First-principles data

Ta3NbSe16I2 (space group F222), +2% uniaxial strain along [001] by PBE0@PBE (remark: doubtful: the step to a band edge, which was taken from another method's bands, may not hold here) → calculated smallest direct gap 0.959 eV
Re2N3F3 (space group #5) by r2SCAN meta-GGA (remark: doubtful: it includes the strain energy of another functional's geometry) → formation energy -1.0 eV/atom